## α-aluminum oxide (space group R-3c), sodium-on-aluminum substitution, charge 0, spin 1, about C1 symmetry, nucleus: Al with 6 O at 1.81 to 2.02 Å, 1.88 Å from the atom with the most spin, mean of 2 alike
r2SCAN on HSE06 geometries results
remark: the isotropic part lacks core polarization
isotropic hyperfine parameter a for ²⁷Al: -10.9 MHz
²⁷Al dipolar hyperfine coupling b (A∥ = a_iso + 2b): 0.35 MHz

## 2H-aluminum nitride, lithium-on-aluminum substitution adjacent to a lithium-on-aluminum substitution, charge -1, spin 1/2, about C1 symmetry, nucleus: Al with 4 N at 1.86 to 1.95 Å, 1.95 Å from the atom with the most spin
PBEsol on HSE06 geometries results
remark: the ground state is unsure; the isotropic part lacks core polarization
isotropic hyperfine parameter a for ²⁷Al: -6.53 MHz
²⁷Al dipolar hyperfine coupling b (A∥ = a_iso + 2b): 1.59 MHz